Calculated properties

* LiLa2FeO6 (R-3), Bi substituting for Fe, 1 in 4: vdW-DF-C09 (remark: not the ground state) net μ_spin per cell 9 μ_B, largest atomic spin magnetic moment 2.261 μ_B
* 3C-aluminum nitride, Li-on-Al substitution, 1 of 27 replaced: DFT-PBEsol net μ_spin per cell 2 μ_B, largest atomic spin magnetic moment 0.292 μ_B
* 6H-ZnS (P63mc), Ge substituting for S (site 1 of 3), 1 in 24: DFT-PBEsol (remark: doubtful: the moment doesn't fit the electron count, so bands are partly filled on this k-mesh) net μ_spin per cell 0.625 μ_B, largest atomic spin magnetic moment 0.140 μ_B
* cubic Mg2SiO4 (magnesium orthosilicate) (Fd-3m), Bi-on-Mg substitution, dopant: Bi, 6.25%: MS1 net μ_spin per cell 0.998 μ_B, largest atomic spin magnetic moment 0.278 μ_B
* Rh2O3(II)-type iron(III) oxide, C-on-O substitution (site 1 of 2), 1 of 24 replaced: r²SCAN+rVV10 (remark: doubtful: the run may have ended in a false, metastable or unconverged electronic or spin state) net μ_spin per cell 67.99 μ_B
* layered lithium niobite, Pd-on-Nb substitution, 1 of 8 replaced: r²SCAN+rVV10 net μ_spin per cell 1 μ_B, largest atomic spin magnetic moment 0.130 μ_B
* orthorhombic Cs3AgF4 (Immm), neutral Cs-site vacancy (6-fold site), simulation box of 32 atoms: HLE17 (remark: doubtful) net μ_spin per cell 0.281 μ_B, largest atomic spin magnetic moment 0.162 μ_B
* trigonal Hf2Sn2S5Se3 (P3m1), As-on-S substitution (site 4 of 5), 1 of 15 replaced: r²SCAN+D3(BJ)-ATM (remark: doubtful: the moment doesn't fit the electron count, so bands are partly filled on this k-mesh) net μ_spin per cell 0.751 μ_B, largest atomic spin magnetic moment 0.126 μ_B
* trigonal CdAl2SnO6 (P-3m1), Ag-on-Cd substitution, 1 of 4 replaced: DFT-r2SCAN (remark: doubtful: the moment doesn't fit the electron count, so bands are partly filled on this k-mesh) net μ_spin per cell 1.125 μ_B, largest atomic spin magnetic moment 0.562 μ_B
* trigonal RbMgIrCl6 (P312), neutral Rb interstitial, simulation box of 27 atoms: DFT-r2SCAN net μ_spin per cell 1 μ_B, largest atomic spin magnetic moment 0.224 μ_B
* beta-indium monoselenide (P63/mmc), Mo-on-Se substitution, 1 of 16 replaced: DD-PBE0 net μ_spin per cell 2 μ_B, largest atomic spin magnetic moment 1.704 μ_B
* rhombohedral CsLaTe2 (R3m), Bi-on-Te substitution (site 1 of 2), 1 of 14 replaced: r²SCAN+D4 net μ_spin per cell 1 μ_B, largest atomic spin magnetic moment 0.481 μ_B
* monoclinic Al6N2P3As (Cm), O-on-N substitution (site 1 of 2), 1 of 6 replaced: DFT-PBEsol (remark: doubtful: the moment doesn't fit the electron count, so bands are partly filled on this k-mesh) net μ_spin per cell 0.862 μ_B, largest atomic spin magnetic moment 0.078 μ_B
* tetragonal ZnMnAsO (P4/nmm), neutral As-site vacancy, simulation box of 32 atoms: DFT-HSE06 (remark: doubtful) net μ_spin per cell 0.155 μ_B
* tetragonal CsLiCl2 (P4/nmm), Se-on-Cl substitution (6-fold site), 1 of 16 replaced: DFT-PBEsol net μ_spin per cell 1 μ_B, largest atomic spin magnetic moment 0.564 μ_B
* monoclinic CN5H4Cl (Cc), Te-on-Cl substitution, 1 of 4 replaced: DFT-PBEsol net μ_spin per cell 1 μ_B, largest atomic spin magnetic moment 0.152 μ_B
* orthorhombic silver aluminum oxide, Ni-on-Al substitution, 1 of 8 replaced: r²SCAN+rVV10 net μ_spin per cell 3 μ_B, largest atomic spin magnetic moment 1.945 μ_B
* hexagonal U2Co3Si (P63/mmc), Ni-on-Co substitution, dopant: Ni, 16.7%: DFT-r2SCAN (remark: doubtful) net μ_spin per cell 5.123 μ_B, largest atomic spin magnetic moment 1.325 μ_B
* tetragonal Cs2Ca2PAs (P4mm), La-on-Ca substitution, 1 of 8 replaced: DFT-HSE06 (remark: doubtful) net μ_spin per cell 0.249 μ_B, largest atomic spin magnetic moment 0.040 μ_B
* monoclinic MgV2P2O10 (C2/m), neutral O-site vacancy (site 1 of 4), simulation box of 30 atoms: DFT-r2SCAN net μ_spin per cell 6 μ_B, largest atomic spin magnetic moment 2.056 μ_B
* tetragonal Hf2ZrTiO8 (P-42m), Nb-on-Ti substitution, 1 of 4 replaced: DFT-PBEsol net μ_spin per cell 1 μ_B, largest atomic spin magnetic moment 0.389 μ_B
* LiF (I4/mmm), O substituting for F, under -1.6% of biaxial strain in the (001) plane, 25% O: DFT-r2SCAN net μ_spin per cell 1 μ_B, largest atomic spin magnetic moment 0.771 μ_B
* rhombohedral Ca4N2BrI (R-3m), O-on-Br substitution, 1 of 4 replaced: DFT-r2SCAN (remark: doubtful: the moment doesn't fit the electron count, so bands are partly filled on this k-mesh) net μ_spin per cell 0.799 μ_B, largest atomic spin magnetic moment 0.527 μ_B
* triclinic CsLi2YBr6 (P1), Cd-on-Li substitution (site 2 of 2), 1 of 6 replaced: DFT-PBEsol net μ_spin per cell 1 μ_B, largest atomic spin magnetic moment 0.368 μ_B
* cubic Ba2UCoO6 (Fm-3m), S-on-O substitution, 1 of 24 replaced: DFT-PBEsol net μ_spin per cell 8.102 μ_B, largest atomic spin magnetic moment 2.261 μ_B
* ZnFePO5 (P-1), neutral Fe vacancy (site 1 of 2), 32-atom cell: DFT-PBEsol net μ_spin per cell 4 μ_B, largest atomic spin magnetic moment 2.946 μ_B
* Ti3Si5C8 (P3m1), P substituting for Si (site 1 of 5), 20% P: DFT-PBEsol (remark: doubtful) net μ_spin per cell 0.163 μ_B, largest atomic spin magnetic moment 0.044 μ_B
* tetragonal FeGa3 (iron trigallide) (P42/mnm), Se-on-Ga substitution (3-fold site), 1 of 24 replaced: r²SCAN+rVV10 (remark: doubtful) net μ_spin per cell 1 μ_B, largest atomic spin magnetic moment 0.675 μ_B
* hexagonal Mo3VS6Se2 (P-6m2), neutral Mo on the S site (site 2 of 3), simulation box of 36 atoms: DFT-r2SCAN net μ_spin per cell 4.994 μ_B, largest atomic spin magnetic moment 1.956 μ_B
* rhombohedral Ni2ZrSnO6 (R3), neutral Zr on the Ni site (site 1 of 2), simulation box of 40 atoms: DFT-r2SCAN (remark: not the ground state) net μ_spin per cell 12 μ_B, largest atomic spin magnetic moment 1.581 μ_B
* Li6CoO4 (P42/nmc), N substituting for O, 1 in 16: DFT-r2SCAN net μ_spin per cell 13 μ_B, largest atomic spin magnetic moment 2.655 μ_B
* alpha-strontium metatantalate, Br-on-O substitution (site 2 of 4), 1 of 24 replaced: r²SCAN+D3(BJ)-ATM net μ_spin per cell 0.906 μ_B, largest atomic spin magnetic moment 0.148 μ_B